## Mg2SiGeO6 (Cm, no. 8)
GGA-PBEsol results
unit-cell parameter a: 12.63 Å
b-axis lattice constant: 2.966 Å
c: 5.697 Å

## D019 MgCd3, (0001) surface, 5.0 Å film
DFT-LDA results
average DOS within approximately ±0.2 eV of the Fermi level: 0.329 states/eV per atom

## PdNi3 (P21/m), (010) surface, 3.6 Å film
GGA-PBEsol results
magnetic moment per atom: 0.65 μ_B/atom

## rutile GeO2 (P42/mnm), (001) surface, 4.3 Å film
r²SCAN results
⟨d_NN⟩: 1.778 Å
extent of the slab's atomic coordinates along the surface normal: 3.173 Å
shortest interatomic contact: 1.758 Å

## PtNiGeSi (P2_1/m, no. 11)
PET-OMat-S (machine-learned potential) results
formation energy from the elements: -0.47 eV atom⁻¹

## Be3ZnO4 (Amm2, no. 38), point defect N_{O} (next to 4 Be), 1 in 16
PBE0@PBE results
computed highest occupied to lowest unoccupied eigenvalue gap: 3.414 eV
cell spin magnetic moment: 1 μ_B
largest on-site spin moment: 0.258 μ_B

## beta-tin nitride, point defect C_{N} (site 2 of 2), 1 in 16
RPBE results
computed largest spacing between adjacent energy levels near the Fermi level: 0.332 eV
computed highest occupied to lowest unoccupied eigenvalue gap: 0.332 eV
measured: undoped Sn3N4 (γ, spinel, Fd-3m): band gap 1.55 eV

## Li2TaNbO6 (R3), neutral Ta-on-Li antisite (site 1 of 2), 40-atom cell, from the pure elements
GGA-PBE results
E_f: 3.36 eV

## γ-InSe (R3m), neutral In vacancy (site 2 of 2), 28-atom cell
r2SCAN+D3(BJ) results
computed largest spacing between adjacent energy levels near the Fermi level: 1.032 eV
computed highest occupied to lowest unoccupied eigenvalue gap: 0.000 eV
measured: undoped InSe (rhombohedral, R3m): band gap 1.32 eV (indirect)

## TiTaO4 (I4_1md, no. 109), (110) surface, 7.1 Å film
GGA-PBEsol results
surface energy per unit area: 1.02 J m-2

## CoPd2Ni (Pmm2), (110) surface, 4.3 Å film
RPBE results
remark: doubtful: it includes the strain energy of another functional's geometry
surface energy per unit area: 1.19 J m-2

## Hf2Zr2CN3 (R-3m, no. 166), neutral point defect V_{C}, 32-atom cell
optB88-vdW results
average DOS within approximately ±0.4 eV of the Fermi level: 0.292 states/eV per atom